According to GGA-PBEsol, MgHCl (P6_3/mmc) has an effective mass of electrons of 0.41 m0.

According to MGGAC, Li3AcAs2 (P-3m1) has an effective mass of electrons of 0.37 m0.